Q: What does r2SCAN+rVV10 give for the (010) surface of K2Zn5As4 in Cmcm?
A: The surface energy is 0.64 J/m2.

Q: What does r2SCAN give for a SrLaFeRuO6(011) slab in Pc?
A: The surface energy is 1.42 J/m2.

Q: What does r2SCAN give for the (001) surface of Sr2SbCl in I41/amd?
A: The surface energy is 0.31 J/m2.

Task: estimate the r2SCAN+rVV10 result for a BaAu2SiSe4(011) slab in C222_1.
Answer: surface energy 0.36 J/m2

Task: estimate the r2SCAN result for a Fe8Al(110) slab in I4/mmm.
Answer: surface energy 2.27 J/m2

Task: estimate the r2SCAN+rVV10 result for the (11-1) surface of Ag2PbCdTe3S in Cm (remark: perhaps lowered by a distortion).
Answer: surface energy 0.41 J/m2

Q: What does r2SCAN give for the (40-1) surface of Cd2Ge2AsP3 in C2?
A: The surface energy is 0.73 J/m2.

Q: What does r2SCAN give for the (10-10) surface of Mn2Ge in P63/mmc?
A: The surface energy is 1.32 J/m2.

Q: What does r2SCAN give for a Cs2In7Sb(201) slab in P-4m2?
A: The surface energy is 0.38 J/m2.

Q: What does r2SCAN give for a Mg2CoAl8(101) slab in P4/mmm (nonmagnetic calculation)?
A: The surface energy is 1.19 J/m2.

Task: estimate the r2SCAN result for a Ca5Bi6O8Cl12(001) slab in Immm.
Answer: surface energy 0.37 J/m2

Q: What does r2SCAN give for a BaNbS3(100) slab in Pm-3m?
A: The surface energy is 0.53 J/m2.